According to GGA-PBEsol, orthorhombic TaTi2MoCo2 (Fmm2) has a density of states within about 0.2 eV of the Fermi energy of 1.072 states/eV per atom, a Hill shear modulus of 60.17 GPa, a polycrystalline Young's modulus (Hill) of 164.7 GPa, a ħω_p (directional average) of 2.701 eV, a ρ0λ averaged over transport directions of 15.92 10⁻¹⁶ Ω m² and a Poisson's ratio (Hill) of 0.369. At the SOGGA level, tetragonal CaSn2As (P4/mmm) shows a density of states within about 0.2 eV of the Fermi energy of 0.489 states/eV per atom. At the GGA-PBEsol level, WAl (Pmma) (on the lattice of WIr) shows a density of states within about 0.2 eV of the Fermi energy of 0.509 states/eV per atom, an average band velocity magnitude at EF of 5.814 10⁵ m/s, a ħω_p (directional average) of 6.299 eV and a ρ0λ averaged over transport directions of 8.434 10⁻¹⁶ Ω m². At the r²SCAN level, hexagonal YZrPt4Al2 (P-6m2) shows a density of states within about 0.2 eV of the Fermi energy of 0.539 states/eV per atom. According to HSE, trigonal Sc3C2 (P-3m1) has a density of states within about 0.2 eV of the Fermi energy of 0.217 states/eV per atom. At the HSE level, Zr2O (P42/mnm) shows a density of states within about 0.2 eV of the Fermi energy of 0.355 states/eV per atom. According to GGA-PBEsol, hexagonal Ti2V3CN4 (P-6m2) (at the lattice parameters of Ti2Nb3CN4) has a density of states within about 0.2 eV of the Fermi energy of 0.549 states/eV per atom, a spin polarization near the Fermi level of 28.20 % and a max. atomic spin moment ms of 0.362 μ_B. At the optB86b-vdW level, tetragonal La2CoGaSb (P4/mmm) shows a density of states within about 0.2 eV of the Fermi energy of 0.506 states/eV per atom.